First-principles data

HfGaAs in P4/nmm / PET-OMat-S (machine-learned potential) / lowest optical phonon frequency at Γ (imaginary shown as negative) 48.02 1/cm
cubic OsPdP in F4̄3m, lattice fixed to that of OsPdAs / PET-OMat-S (machine-learned potential) / lowest optical phonon frequency at Γ (imaginary shown as negative) 162.4 1/cm
orthorhombic Li₂HgSiSe₂Te₂ in Fmm2 / PET-MAD-S 1.6 (machine-learned potential) / lowest optical phonon frequency at Γ (imaginary shown as negative) 26.82 1/cm
Fe2P-type Pd₂Ge, +1% isotropic strain within the (0001) plane / SevenNet-l3i5 (machine-learned potential) / lowest optical phonon frequency at Γ (imaginary shown as negative) 37.71 1/cm
Ba2LaRuO6 in P-1, +1% biaxial strain in the (100) plane, other dimensions held / DFT-PBEsol (remark: not the ground state) / lowest optical phonon frequency at Γ (imaginary shown as negative) 55.48 1/cm
alpha-WO₃ in P4/ncc, uniaxially strained by +3% along [110] / DFT-r2SCAN / lowest optical phonon frequency at Γ (imaginary shown as negative) -257.8 1/cm
triclinic ZnIn₂S₂Se₂ in P1, 6 GPa / DFT-r2SCAN / lowest optical phonon frequency at Γ (imaginary shown as negative) 71.98 1/cm
B20 RuGe in P213 / HISS / lowest optical phonon frequency at Γ (imaginary shown as negative) 139.3 1/cm
orthorhombic Ca₄NAsTe in Cmcm / DFT-r2SCAN / lowest optical phonon frequency at Γ (imaginary shown as negative) 45.26 1/cm / average κ_L at room temperature 1.828 W m⁻¹ K⁻¹ / isotopically pure lattice thermal conductivity κ_pure at room temperature, averaged over x, y and z 1.840 W m⁻¹ K⁻¹
tetragonal Zr₂VRh in P4/mmm / DFT-PBEsol / lowest optical phonon frequency at Γ (imaginary shown as negative) 119.8 1/cm
rhombohedral ordered In₀.₅Al₀.₅P₀.₅Sb₀.₅ in R3m, +2.4% strain along [11̄00], no Poisson relaxation / DFT-PBEsol (remark: doubtful: differences from other cells or methods may come from unequal k-meshes, smearings or other settings) / lowest optical phonon frequency at Γ (imaginary shown as negative) 31.45 1/cm
CoCu2Sn2 in P-6m2 / HSE12s / lowest optical phonon frequency at Γ (imaginary shown as negative) 104.0 1/cm
monoclinic Ag₃AlGa₂O₆ in C2/m / DFT-PBEsol / lowest optical phonon frequency at Γ (imaginary shown as negative) 87.73 1/cm
rhombohedral ordered CdS₀.₅Te₀.₅ in R3m / PET-OMAD-S (machine-learned potential) / lowest optical phonon frequency at Γ (imaginary shown as negative) 25.89 1/cm
tetragonal AgCu in P4/mmm / AM05 / lowest optical phonon frequency at Γ (imaginary shown as negative) 151.5 1/cm
orthorhombic In₂AlAs₂Sb in Imm2 / DFT-r2SCAN / lowest optical phonon frequency at Γ (imaginary shown as negative) 48.88 1/cm / average κ_L at room temperature 15.81 W m⁻¹ K⁻¹ / isotopically pure lattice thermal conductivity κ_pure at room temperature, averaged over x, y and z 15.87 W m⁻¹ K⁻¹